Calculated properties

At the HSE06 on r²SCAN+rVV10 geometries level, a CuInP2S6-type monolayer of AgLaP2S6 (uniform polarization reversal at fixed lattice) (remark: not checked against measurements; not at this method's own saddle) shows a switching barrier of 155.84 meV per 10-atom cell.